{"compound": "V2RuFe", "space_group": "P4/mmm", "system": "+1.6% biaxial strain in the (100) plane, other dimensions held", "method": "GGA-PBE", "DOS within ~0.2 eV of EF [states/eV per atom]": 1.174, "degree of spin polarisation around EF [%]": 40.15, "maximum site-projected spin moment [μB]": 1.513}
{"compound": "InAlAsN", "space_group": "Pmm2, No. 25", "system": "+1.5% biaxial strain in the (001) plane", "method": "GGA-PBE", "average vF [10⁵ m/s]": 7.298, "E(ε) − E(0) [meV atom⁻¹]": 3.003, "avg. in-plane stress (+ = tension) [GPa]": 1.780}
{"compound": "ordered Ga₀.₅In₀.₅As₀.₅Sb₀.₅", "space_group": "Pmm2, No. 25", "system": "+2.25% shear strain between [100] and [010]", "method": "GGA-PBE", "E(ε) − E(0) [meV atom⁻¹]": 0.828, "shear stress τ [GPa]": 0.396}
{"compound": "InHF₂", "space_group": "P4/mmm, No. 123", "system": "-0.8% biaxial strain in the (001) plane", "method": "PET-OMAD-S+D3(BJ) (machine-learned potential)", "atomic volume [Å^3/atom]": 16.0}